Task: estimate the LDA on r2SCAN+rVV10 geometries result for a P4mm PbTiO3(001) ferroelectric capacitor with RuO2-terminated SrRuO3(001) top and bottom electrodes in short circuit (17 cation planes thick, ending in PbO, at -2% biaxial strain, cubic perovskite SrRuO3 strained to fit the film, abrupt single-domain model) (remark: the same calculation in r2SCAN+rVV10 missed its lab check; sensitive to spin; carriers spilled into the film in r2SCAN+rVV10, so barriers and fields reflect a pinned band edge, not the interface; includes any change in the interface's bonding).
Answer: change in the electron barrier on polarization switching (pointing away from the electrode minus toward it) 1.49 eV

Task: estimate the r2SCAN+rVV10 result for the short-circuited Pt/BaTiO3/Pt heterostructure (tetragonal P4mm film, all layers (001)-oriented) (9 cation planes thick, ending in BaO, fcc Pt strained to fit the film, abrupt single-domain model) (remark: this method missed its lab check; the film is so thin that its interfaces distort its middle; includes any change in the interface's bonding).
Answer: change in the electron barrier on polarization switching (pointing away from the electrode minus toward it) -0.26 eV, change in the electron barrier on polarization switching (pointing away from the electrode minus toward it, scaled to a thick film) -0.21 eV and effective screening length -0.027 Å

Task: estimate the PBEsol on r2SCAN+rVV10 geometries result for an orthorhombic (Pca2_1) Hf0.5Zr0.5O2(001) ferroelectric capacitor with W(110) electrodes at zero bias (8 cation planes thick, ordered alloy, bcc W strained to fit the film, abrupt single-domain model, polarization counted from cubic fluorite, with 1/2 O removed and 1/2 F added for each outermost cation at its top interface, at the bottom electrode) (remark: the same calculation in r2SCAN+rVV10 missed its lab check; includes any change in the interface's bonding).
Answer: change in the electron barrier on polarization switching (pointing away from the electrode minus toward it) -0.21 eV

Task: estimate the PBEsol on r2SCAN+rVV10 geometries result for an orthorhombic (Pca2_1) Hf0.5Zr0.5O2(001) ferroelectric capacitor with Mo(110) electrodes at zero bias (8 cation planes thick, ordered alloy, bcc Mo strained to fit the film, single domain, polarization counted from cubic fluorite, with Si in place of all the outermost cations at its top interface, at the top electrode) (remark: the same calculation in r2SCAN+rVV10 missed its lab check; an interface reacted; includes any change in the interface's bonding).
Answer: change in the electron barrier on polarization switching (pointing away from the electrode minus toward it) 0.59 eV

Task: estimate the LDA on r2SCAN+rVV10 geometries result for an orthorhombic (Pca2_1) Hf0.5Zr0.5O2(111) ferroelectric capacitor with Ru(0001) electrodes at zero bias (6 cation planes thick, ordered alloy, hcp Ru strained to fit the film, abrupt single-domain model, polarization counted from cubic fluorite, with 1/2 O added for each outermost cation at its top interface, at the bottom electrode) (remark: the same calculation in r2SCAN+rVV10 missed its lab check; includes any change in the interface's bonding).
Answer: change in the electron barrier on polarization switching (pointing away from the electrode minus toward it) -0.15 eV

Task: estimate the spin-polarized r2SCAN+rVV10 on geometries relaxed without spin result for a shorted FeCAP made of (001)-oriented Pca21 Hf0.5Zr0.5O2 and (111)-oriented, titanium-terminated TiN electrodes (6 cation planes thick, ordered alloy, rock-salt TiN strained to fit the film, abrupt single-domain model, polarization counted from cubic fluorite) (remark: the same calculation in r2SCAN+rVV10 missed its lab check; the film is so thin that its interfaces distort its middle; includes any change in the interface's bonding).
Answer: change in the electron barrier on polarization switching (pointing away from the electrode minus toward it) 0.31 eV

Task: estimate the TASK on r2SCAN+rVV10 geometries result for a shorted capacitor of tetragonal (P4mm) PbTiO3 (001) between Pt(001) electrodes (17 cation planes thick, ending in TiO2, at -2% biaxial strain, fcc Pt strained to fit the film, abrupt single-domain model) (remark: the same calculation in r2SCAN+rVV10 missed its lab check; includes any change in the interface's bonding).
Answer: change in the electron barrier on polarization switching (pointing away from the electrode minus toward it) -0.16 eV